Computed values

[PBEsol on HSE06 geometries] quartz (SiO2) [P3_221], O_{i}-Sn_{Si} pair, charge +2, spin 1, about C1 symmetry, nucleus: O with 2 Si at 1.61 to 1.62 Å, 2.82 Å from the atom with the most spin: isotropic ¹⁷O hyperfine coupling a = -0.94 MHz, axial ¹⁷O hyperfine coupling b (A∥ = a + 2b) = -1.88 MHz, quadrupole coupling eQVzz/h of ¹⁷O = -5.06 MHz, net spin on the atom (in its Voronoi cell) = 0.020 electrons
[r2SCAN meta-GGA] amorphous InGaZnO4, In atom (bonded to 5 O; to 6 O without the defect; 2.52 Å from the defect) at an O vacancy holding two H (charge +2; as one H on metal and a hydroxyl; the missing O was bonded to 2 In, 1 Ga and 1 Zn; nearest metals Ga at 2.0 Å, In at 2.2 Å, Zn at 2.5 Å, In at 2.5 Å and Zn at 3.2 Å) (remark: such values missed their lab check, which had only other elements; a learned potential made the glass): quadrupole coupling C_Q of ¹¹⁵In = 244 MHz, field-gradient asymmetry η = 0.61
[r2SCAN-D4//rev-vdW-DF2] solid C12H28O4Si (SMILES CC(C)O[Si](OC(C)C)(OC(C)C)OC(C)C), molecular crystal, space group I41/a, 2 formula units per primitive cell (remark: the same calculation in rev-vdW-DF2 missed its lab check on differences between like compounds; melting and decomposition are ignored): log10 of the vapor pressure in Pa (0 °C) = 1.5, log10 of the vapor pressure in Pa (25 °C) = 3.0, log10 of the vapor pressure in Pa (50 °C) = 4.2, log10 of the vapor pressure in Pa (100 °C) = 6.2, sublimation temperature at a vapor pressure of 1 Torr = 283 K
[r2SCAN+rVV10] bare m-HfO2(001) + 11.4 HF(ads)/nm² in a rearranged geometry, 1.05 nm² surface cell (remark: a rebuilt layer, which a real surface needn't reach): number of broken back bonds in the cell = 4
[GGA-PBEsol] Cu/Cu(111), single adatom at an A-type step with alternating Cu and Si edge atoms (remark: the same calculation in r2SCAN+rVV10 missed its lab check on metal adatoms; the added element's arrangement is assumed): adsorption energy at the step's foot, from the free atom (negative if bound) = -3.834 eV
[r2SCAN+rVV10] Ir(111) with 3.9 F/nm² on the terrace, etch step *IrF4 + *F → IrF5(g) (the Ir is an adatom, and takes F from the terrace), 1.02 nm² surface cell (remark: not checked against measurements): reaction energy (to the adsorbed products, before desorption) = 0.27 eV, reaction energy (to the adsorbed product in its lowest form found) = 0.17 eV
[HSE06 on r2SCAN geometries] In-Ga-Zn oxide (amorphous, 1:2:1 metal atomic ratio), Ga atom (bonded to 5 O; 3.10 Å from the defect) at interstitial H (charge -1; as H on metal; nearest metals Ga at 1.5 Å, Ga at 2.7 Å, In at 2.8 Å, Ga at 3.0 Å and Ga at 3.0 Å) (remark: such values missed their lab check; a learned potential made the glass; usually not the lowest form at this charge; includes a lasting rearrangement of the glass): quadrupole coupling C_Q of ⁷¹Ga = -9.0 MHz
[r2SCAN+rVV10//rev-vdW-DF2] step in which adsorbed Co(C2H5)Cl and adsorbed H react to give adsorbed CoCl and adsorbed C2H6 on Co(0001) (remark: the same calculation in rev-vdW-DF2 missed its lab check; the saddle is only one stage's, and another may be higher; DFT didn't follow the whole path): activation barrier from the separately adsorbed reactants = 0.95 eV
[optB86b-vdW on r2SCAN geometries] Ru [P6_3/mmc], titanium impurity atoms dissolved (remark: the same calculation in r2SCAN missed its lab check on differences between solutes): equilibrium activation energy of diffusion by vacancies, from its most stable site = 5.04 eV
[rev-vdW-DF2] Si2H6* on N(CH3)2-precovered Mo(110), 4.5 N(CH3)2 nm⁻², surface cell area 1.12 nm² (remark: it may split as it lands): longest Si-H bond length within the adsorbate = 1.50 Å, Si-Si bond length within the adsorbate = 2.35 Å
[r2SCAN+rVV10] unsupported 6-cation-layer (010) slab cleaved from ferroelectric o-ZrO2 (Pca21), polar axis along c, 1 HCl adsorbed on each surface per 27 Å² cell (remark: not checked against measurements): polar displacement in the film's middle as a share of the bulk's (along the bulk's direction) = 109 %, polar displacement of the cations relative to the anions in the film's middle (in-plane magnitude) = 0.315 Å, polar displacement of the cations relative to the anions in the film's middle (out-of-plane magnitude) = 0.000 Å
[harmonic transition-state theory on rev-vdW-DF2] Ni(CH2CHCH2)(ads) → Ni(CH2CCH2)(ads) + H(ads) on Ni-terminated δ-Ni2Si(100) (axes b < a < c) (remark: this method missed its lab check on barriers; the barrier may be too low, as DFT didn't follow the whole path): log10 of the forward rate constant in s⁻¹ (200 °C) = 3.7, log10 of the forward rate constant in s⁻¹ (300 °C) = 5.4, log10 of the forward rate constant in s⁻¹ (400 °C) = 6.6, log10 of the backward rate constant in s⁻¹ (300 °C, per site at unit coverages) = 9.6
[HSE06 (partly with r2SCAN force constants) + T-matrix and Boltzmann transport] alpha-Ga2O3 [R-3c], vacant O lattice site, charge state +2, free-carrier scattering neglected, defect concentration 1 × 10²⁰ cm⁻³, directionally averaged (remark: the same calculation in r2SCAN missed its lab check on dopants that give free carriers; the defect's scattering is probably a little low; the change in the bonds probably reaches beyond the atoms calculated; a lower structure may have been missed; this charge state may not be the stable one): reduction of the lattice thermal conductivity at 300 K = 14 %, added thermal resistivity at 300 K = 12 m K/kW
[PBE0-D3(BJ)/SMD//B3LYP-D4 with no outer waters] the aqueous equilibrium [SbF5(OH)]⁻ + HF ⇌ [SbF6]⁻ + H2O (remark: not checked against measurements, and ωB97M-V/SMD's mean absolute error on binding constants is 8.1 log units): log10 of the equilibrium constant at 25 °C = 2.9
[RPBE] Co at the bcc Nb Σ5 (310)[001] symmetric tilt GB, one segregated atom for every 0.86 nm² of boundary (remark: only its sign in r2SCAN was checked against measurements; the two sides sheared, so it depends on the coverage): Rice-Wang change in the work of separation per solute atom (negative if embrittling) (solute at its most stable site on either fracture surface) = 0.73 eV
[r2SCAN+rVV10] adsorbed O3 on an unsupported WSe2 monolayer, intact molecule, surface coverage 0.66 nm^-2 (remark: the gap nearly closes, so it's sensitive to the cell and method): shortest nonbonded distance from adsorbate O to surface Se = 2.95 Å, largest change in O-O bond length on adsorption = 0.018 Å
[binary-encounter-Bethe (BEB) theory on Hartree-Fock orbitals with an ωB97M-V threshold] gaseous tBu-amd, name: the neutral radical of the N,N'-di-tert-butylacetamidinato ligand (remark: not checked against measurements): electron energy at the peak of the ionization cross section = 78 eV
[ωB97M-V//ωB97X-D3(BJ)] e + SbCl3(PH3) → Cl + SbCl2(PH3)+ + 2e (dissociative ionization, gas phase) (remark: not checked against measurements): thermochemical threshold energy at 0 K = 10.21 eV
[r2SCAN on r2SCAN+rVV10 geometries] clean RuAl(110) slab, surface Ru atom (bonded to 6 Al and 4 Ru, and to N of the adsorbate; 0.1 Å above the adsorbate-free surface's top heavy atom) beside intact adsorbed aniline, coverage 1.00 × 10¹⁴ cm⁻²: Bader charge of Ru (ground state) = -1.52 e, Bader charge of Ru (with the core hole, counting its charge) = -1.40 e
[rev-vdW-DF2] one N atom filling a single Ni vacancy 1.4 Å beneath the Al-terminated (100) facet of NiAl, N moves off-site on relaxation (remark: this method missed its lab check on pure metals): segregation energy (from the like site 4.3 Å deep, negative if this site is favored) = -2.23 eV
[r2SCAN meta-GGA] In-Ga-Zn oxide (amorphous, 2:1:1 metal atomic ratio), In atom (bonded to 5 O at 2.08 to 2.20 Å), non-defective cell, melt-quench realization 6 (remark: such values missed their lab check, which had only other elements; a learned potential made the glass): quadrupole coupling C_Q of ¹¹⁵In = 74 MHz, field-gradient asymmetry η = 0.77
[r2SCAN meta-GGA] In-Ga-Zn oxide (amorphous, 1:1:4 metal atomic ratio), O atom (bonded to 1 In, 1 Ga and 2 Zn; to 1 In, 1 Ga and 1 Zn without the defect; 3.53 Å from the defect) at interstitial H (charge -1; as a hydroxyl; nearest metals Ga at 2.5 Å, Zn at 2.7 Å, In at 2.8 Å, Ga at 3.4 Å and Zn at 3.6 Å) (remark: not checked against measurements; a learned potential made the glass; metals trap two of the electrons, and in HSE06 such forms are almost never as stable as charge +1; includes a lasting rearrangement of the glass; without the cell's charged background, about 0.2 eV higher per unit of positive charge; with the core hole its sign may differ): initial-state O 1s binding-energy shift (relative to its element's mean in the defect-free film) = 0.98 eV, initial-state O 1s binding-energy shift (relative to the same atom without the defect) = 0.87 eV
[ωB97M-V//ωB97X-D3(BJ)] gas-phase dissociative attachment (e + RuO2(OH) → OH + RuO2⁻) (remark: not checked against measurements): thermochemical threshold energy at 0 K = 0.75 eV
[harmonic transition-state theory on rev-vdW-DF2] reaction Cu(acac)* + H* → Cu* + Hacac* on Al-terminated θ-CuAl2(001), Hacac: acetylacetone (enol), acac: acetylacetonate (remark: this method missed its lab check on barriers; the surface itself rearranges): log10 of the forward rate constant in s⁻¹ (200 °C, per site at unit coverages) = -0.1, log10 of the forward rate constant in s⁻¹ (300 °C, per site at unit coverages) = 2.3, log10 of the forward rate constant in s⁻¹ (400 °C, per site at unit coverages) = 3.9, log10 of the backward rate constant in s⁻¹ (300 °C, per site at unit coverages) = 8.7